Calculated properties

## K₃Rh(C₂O₄)₂Cl₂·4H₂O (space group C2/m, No. 12)
r2SCAN results
electrons per atom (filled shells, K 3p): 6.0
band centre from the valence band top (filled shells, K 3p): -11.66 eV
electrons per atom (filled shells, Rh 4d): 7.4
band centre from the valence band top (filled shells, Rh 4d): -1.69 eV
electrons per atom (filled shells, H 1s): 0.4
band centre from the valence band top (filled shells, H 1s): -7.31 eV